Q: What does PBEsol+DMFT give for a neutral vacant Fe site (VFe) (next to 2 Fe, 6 Ga and 3 Mo) in GaFeMo [No. 189] (cell size N_atoms = 27)?
A: The maximum PM-phase persistent d-shell moment is 0.426 Bohr magnetons and the maximum instantaneous local moment of a d shell is 1.847 Bohr magnetons.